Calculated properties

monoclinic CrCl2·2H2O [C2/m] by r²SCAN+U+rVV10 => density 2.35 g/cm³, energy above competing phases -5 meV/atom
cubic NiTiSi [F-43m] by DFT-PBE => formation energy -0.77 eV per atom
BaCoSiO4 [I-4] by r²SCAN+U (remark: the magnetic order is undecided) => largest atomic moment 2.52 μB, magnetisation 0.30 T, lead of parallel spins over the best other order -0.1 meV per magnetic atom
monoclinic TaRbB2O6 [Cm] by DFT-PBE => volume 14.8 Å³ per atom
VB4 [Immm] by DFT-PBE => formation energy -0.30 eV per atom
tetragonal PaInF8 [P-4] by r²SCAN+rVV10 => calculated band gap 4.62 eV
hexagonal Sr3RhC3N3 [P63/m] by DFT-r2SCAN => magnetic moment 0.00 μB per atom
Li3NiFeO5 [C2] by DFT-r2SCAN => density 4.29 g/cm³, energy above competing phases 34 meV/atom, cohesive energy 4.56 eV/atom
Mn2ScSbO6 [R3] by DFT-r2SCAN => magnetic moment 0.00 μB per atom
GeSbI2 [R-3m] by r²SCAN+rVV10 => magnetic moment 0.00 μB per atom
monoclinic Ba3O5C [C2/c] by DFT-r2SCAN => volume 15.7 Å³ per atom
rhombohedral TaTlO3 [R3m] by DFT-r2SCAN => density 9.53 g/cm³, cohesive energy 6.19 eV/atom
hexagonal NbCrNa2O4 [P63/mmc] by DFT-r2SCAN => largest atomic moment 2.41 μB, magnetisation 0.00 T, lead of parallel spins over the best other order -33 meV per magnetic atom
NaBeP [P213] by r²SCANh => formation energy -0.42 eV per atom
CsSbF6 [Fm-3m] by DFT-PBE => magnetic moment 0.00 μB per atom
Na2AuBi [Cmcm] by DFT-PBE => volume 27.6 Å³ per atom
cubic GaOs [Pm-3m] by DFT-PBE => volume 14.1 Å³ per atom
orthorhombic InPd2 [Pnma] by the RPA on formation and cohesion (on PBEsol's orbitals) => cohesive energy by the RPA 3.73 eV per atom
trigonal Y2TlO3Cl3 [P-3m1] by DFT-HSE06 => calculated band gap 2.33 eV
hexagonal Re3VC [P63/mmc] by DFT-r2SCAN => volume 12.5 Å³ per atom
trigonal Pt2TlS3 [P-3m1] by DFT-r2SCAN => volume 22.3 Å³ per atom
orthorhombic PbLuLi [Pnma] by DFT-r2SCAN => shear modulus 42 GPa, Young's modulus 100 GPa
orthorhombic SbSCl [Pmc21] by DFT-HSE06 => calculated band gap 2.30 eV
cubic Gd4Sb3 [I-43d] by DFT-r2SCAN => largest atomic moment 7.38 μB, magnetisation 1.79 T, size of the spin polarisation at Fermi level 100 %, lead of parallel spins over the best other order 91 meV per magnetic atom